Task: estimate the HSEsol result for the (10$\bar{1}$1) facet of Ti$_{4}$Mo$_{3}$ (space group R$\bar{3}$m, rhombohedral) (11.3 Å thick film).
Answer: calculated bandgap 0.00 eV